Computed values

crystal; space group; case; theory; remark; result
hexagonal Zr2GaN; P6_3/mmc, no. 194; lead incorporated on the zirconium sublattice (PbZr), 1/16 substitution; HSE06 hybrid DFT; -; density of states within about 0.4 eV of the Fermi level 0.322 states/eV per atom
(111)-oriented cubic Sc2Ni6B surface; Fm-3m, no. 225; 4.3 Å slab; HSE06 hybrid DFT; -; work function 4.14 eV
(100)-oriented tetragonal Cs2CaCl2I2 surface; I4/mmm, no. 139; 5.4 Å slab; DFT (PBEsol); -; ionization potential 5.72 eV
monoclinic La6RhP2S3; C2/m, no. 12; neutral phosphorus monovacancy (VP), 36-atom simulation cell; r2SCAN meta-GGA; -; "mean outward shift of the defect site's first shell of neighbours 0.048 Å; largest shift of a host atom 0.097 Å"
monoclinic YPdAs2; C2/m, no. 12; -; DFT (PBEsol); doubtful: it relaxed to a cell whose proportions differ from the given one's by over 8%; density of states within about 0.4 eV of the Fermi level 0.633 states/eV per atom
Cu3AsSe4; I-42m; Li substituting for Cu (site 2 of 2), 1 in 12; DFT (PBEsol); -; substitution energy -1.36 eV
hexagonal BaPt4In6; P-6m2, no. 187; -; DFT (PBEsol); -; density of states within about 0.4 eV of the Fermi level 0.352 states/eV per atom
monoclinic NbCo2Te3; P2_1/m, no. 11; sheet, 1 layer thick; HSE06 hybrid DFT; -; "density of states within about 0.2 eV of the Fermi level 0.109 states/eV per atom; largest spin moment on one atom 1.964 μB"